In-Ga-Zn oxide (amorphous, 1:4:1 metal atomic ratio), O atom (bonded to 3 Ga; 3.19 Å from the defect) at an O vacancy holding one H (charge -1; as H on metal; the missing O was bonded to 1 In and 2 Ga; nearest metals In at 1.8 Å, Ga at 1.8 Å, Ga at 2.4 Å, Ga at 3.2 Å and Ga at 3.3 Å) / r2SCAN (remark: not checked against measurements; a learned potential made the glass; metals trap two of the electrons, and in HSE06 such forms are almost never as stable as charge +1; without the cell's charged background, about 0.2 eV higher per unit of positive charge; with the core hole its sign may differ) / initial-state O 1s binding-energy shift (relative to its element's mean in the defect-free film): -0.33 eV / initial-state O 1s binding-energy shift (relative to the same atom without the defect): 0.04 eV
polar orthorhombic Hf₀.₅Zr₀.₅O₂ (space group Pca2_1) with 6.25% of the cations replaced by Al and 3.12% of the anions replaced by H, fully relaxed, single Hf₁₅Zr₁₅Al₂O₆₂H₂ SQS / LDA (remark: not checked against measurements) / lattice constant a: 5.194 Å / lattice constant b: 4.971 Å / lattice constant c: 4.989 Å
SiH₂Cl₂* → SiHCl₂* + H* elementary reaction on Si-terminated PtSi ((011) facet, axes b < a < c) with an Pt precoverage of 17.7 per nm², A = 1.58 nm² / harmonic transition-state theory on r2SCAN+rVV10//rev-vdW-DF2 (remark: the same calculation in rev-vdW-DF2 missed its lab check on clean surfaces' barriers) / log10 of the reaction probability per collision from the gas (300 °C): 0.0
FeF₃(011̄2) (5-fold-coordinated site), reaction Fe* + 3 F* + 2 HCl(g) → Fe vacancy + FeFCl2(g) + 2 HF(g) at a top Fe atom (originally bonded to 5 F), cell area 1.33 nm² / RPBE//r2SCAN+rVV10 (remark: r2SCAN+rVV10 missed its lab check on which materials etch) / overall reaction energy per atom removed: 1.89 eV
gaseous RhI3, name: rhodium triiodide / G0W0@ωB97X-D3(BJ)//ωB97X-D3(BJ) (remark: not checked against measurements; a ground state's spin is unsure) / binding energy of occupied level 1 (counted from the highest, with levels of like energy grouped): 9.0 eV / binding energy of occupied level 2 (counted from the highest, with levels of like energy grouped): 9.1 eV / binding energy of occupied level 3 (counted from the highest, with levels of like energy grouped): 9.2 eV / binding energy of occupied level 4 (counted from the highest, with levels of like energy grouped): 9.8 eV / binding energy of occupied level 5 (counted from the highest, with levels of like energy grouped): 11.8 eV / binding energy of occupied level 6 (counted from the highest, with levels of like energy grouped): 11.9 eV
hydroxylated monoclinic HfO2(-111), with 2.3 terminal OH and 2.3 bridging OH per nm², Ta atom (in C8H20N2OTa; bonded to 2 N and O, and to 2 O of the surface) of the adsorbed product of the step O-Ta(NtBu)(NEt2)2* + H2O → O-Ta(NtBu)(NEt2)(OH)* + HNEt2 (earlier: Ta(NtBu)(NEt2)3 binds at O-H and loses NEt2 as HNEt2), coverage 0.76 per nm² / r2SCAN+rVV10 (remark: the product may have lower forms) / shortest bond length Ta-N: 1.92 Å / longest bond length Ta-N: 2.00 Å / bond length Ta-O: 2.05 Å / shortest bond length Ta-O (to the surface): 1.85 Å / longest bond length Ta-O (to the surface): 2.06 Å / height above the adsorbate-free surface's top heavy atom: 0.7 Å
dissociation of [Bi(C₆H₅N₃)(H₂O)₈]³⁺ in water into [Bi(C₆H₅N₃)(OH)(H₂O)₆]²⁺, H₂O and H⁺, ligand, in any protonation state: benzotriazole / ωB97M-V/C-PCM//B3LYP-D4 with no outer waters and a literature proton hydration energy (remark: the same calculation in ωB97M-V/SMD missed its lab check) / pKa at 25 °C: -4.5
ordered Hf₀.₅Zr₀.₅O₂ in Pc, C_O–Al_Hf center, polar orthorhombic phase, Hf and Zr in alternate (001) planes, charge 0, spin 1/2, on the O site with 2 Hf and 1 Zr at a mean 2.11 Å, about C1 symmetry, nucleus: Zr with 7 O at 2.03 to 2.78 Å and 1 C at 2.31 Å, 2.31 Å from the atom with the most spin / HSE06 (remark: the isotropic part lacks core polarization) / axial ⁹¹Zr hyperfine coupling b (A∥ = a + 2b): -0.70 MHz
Ru (ruthenium metal) in P6₃/mmc, brittle cleavage along a (0001) sheet of Ga solutes occupying Ru lattice sites, gallium sheet concentration 3.95/nm², equivalent to 1 in every 4 primitive planar cells, neutral supercell, split at an interlayer distance of 2.13 Å / RPBE on rescaled r2SCAN geometries (remark: the same calculation in r2SCAN missed its lab check; may be of another magnetic state) / change in the relaxed work of separation per Ga atom (its segregation energy from the crystal to the new surface, negative if it embrittles): -1.28 eV / relative change in the relaxed work of separation (from the pure crystal's): -16.3 %
4H-silicon carbide, Rh_Si center, 4H polytype, charge -1, spin 1, on the hexagonal site of Si, about Cs symmetry, nucleus: Rh with 4 C at 2.01 to 2.08 Å, part of the defect and with the most spin / r2SCAN on HSE06 geometries (remark: the ground state is unsure) / net spin on the atom (in its Voronoi cell): 0.857 electrons
α-aluminium oxide in R3̄c, Ge_Al–Cl_O center, charge +1, spin 1/2, about C1 symmetry, nucleus: O with 3 Al at 1.86 to 1.98 Å and 1 Ge at 1.95 Å, 1.95 Å from the atom with the most spin / r2SCAN on HSE06 geometries (remark: this charge is never the stable one; the sign means little, as η is near 1) / quadrupole coupling eQVzz/h of ¹⁷O: 2.56 MHz
GaAs(110), with one OH on each top Ga and one H on each top As, recoil ejection of Ga(OH) from the surface, kick along the outward normal to the group Ga(OH) as a whole, which has 3 Ga-As bonds to the surface and whose Ga lies 1.94 Å below the highest atom, 1.35 nm² cell at 0 K, one trajectory after a recoil of 6.641 eV / r2SCAN molecular dynamics (remark: may be off, as the trajectory didn't conserve energy well) / rise of the Ga(OH) (at 13.3 fs): 0.50 Å / rise of the Ga(OH) (at 28.3 fs): 1.03 Å / rise of the Ga(OH) (at 44.8 fs): 1.54 Å / rise of the Ga(OH) (at 62.8 fs): 2.01 Å / rise of the Ga(OH) (at 86.8 fs): 2.52 Å / rise of the Ga(OH) (at 118.3 fs): 3.01 Å